crystal	space group	functional	remark	V/N [Å³ per atom]
BaCuSO	#47	r²SCAN	-	20.1
HfZrWIr intermetallic	#216	PET-MAD-S 1.6 (machine-learned potential)	-	17.9
Pb3S2Se	#11	PBEsol	doubtful: it relaxed to a cell whose proportions differ from the given one's by over 8%	26.7
BaLiCuAs2 (barium lithium copper arsenide)	#129	PBEsol	-	20.2
CsAg3Te2 (cesium silver telluride)	#12	MACE-MPA-0 (machine-learned potential)	doubtful: it relaxed to a cell whose proportions differ from the given one's by over 8%	40.3
MgCd2SSe2	#36	r²SCAN	-	26.7
Ta6W5Co intermetallic	#71	EAM (force field)	-	16.5
Zr3Co2PdAl3 intermetallic	#189	PBEsol	-	16.0
BiAs3S6	#11	PET-OMAD-S+D3(BJ) (machine-learned potential)	-	20.3
Ca2Zn3 intermetallic	#71	PBEsol	-	21.8
Pd6Cu2Ge (palladium copper germanide)	#12	r2SCAN+SOC	-	14.2
NbCr intermetallic	#221	rVV10	-	15.1
Ga2SnTe (gallium tin telluride)	#122	PET-OMat-S (machine-learned potential)	-	31.4
ZnHg2SSe2	#36	Stillinger-Weber (force field)	-	25.2
IrBiS (iridium bismuth sulfide)	#29	r²SCAN	-	19.8
Be2ZnCdSi4P8	C2	PBEsol	-	18.3
M-dysprosium orthoniobate	-	PBEsol	-	12.1
VFe2Pd6 intermetallic	#69	PBEsol	doubtful	13.7
Ba2CaB2S6	C2/m	HSE06	-	24.2
Ba2Sr2O3 (barium strontium oxide)	#35	PBEsol	-	28.2
LiAuH2	R-3m	HSE06	-	10.8
ordered Hf0.8Zr0.2S2	#12	r2SCAN+D3(BJ)	-	22.3
MoSi2-type Au2Al	-	PBEsol	-	16.1
Cd2Zn4STe2Se3	#8	r²SCAN	-	26.0